{"formula": "otherwise H-passivated Si(110) surface", "case": "reaction SiH2Cl2(g) → SiH2Cl* + Cl* (dissociative adsorption) at two top atoms that face each other across a trough (bare Si and bare Si), 1.25 nm² cell", "xc": "r²SCAN+rVV10", "d(Si–Si) at the TS (bond formed) [Å]": 3.39, "TS distance between the Cl and Si atoms that become bonded [Å]": 2.53, "d(Si–Cl) at the TS (bond cleaved) [Å]": 2.15, "lower bound on ν‡ (imaginary mode, absolute value) [cm-1]": 84}